With HSE06 on r²SCAN geometries, we obtain for an In atom (neighbours O at 2.12, 2.14, 2.16, 2.18, 2.26 and 2.42 Å; nearest metal In at 3.16 Å; 4.45 Å from the defect) at an O vacancy (charge +1; the missing O was bonded to 1 In, 1 Ga and 1 Zn; nearest metals In at 1.8 Å, Zn at 2.1 Å, Ga at 2.8 Å, In at 3.0 Å and Ga at 3.3 Å) in reduced-density amorphous InGaZnO$_4$ (ρ = 5.24 g cm⁻³) (remark: not checked against measurements; a learned potential made the glass; this method's Ga and In couplings were 30 to 70% too small in two measured radicals; the isotropic part lacks core polarization; this form is never the stable one in HSE06) an isotropic part of the ¹¹⁵In hyperfine tensor of 74.3 MHz, a ¹¹⁵In A-tensor principal value (smallest by absolute value) of 73.3 MHz, a middle eigenvalue of the In-115 hyperfine matrix (ordered by magnitude) of 73.7 MHz and a strongest principal hyperfine coupling to the indium-115 nucleus of 76.0 MHz.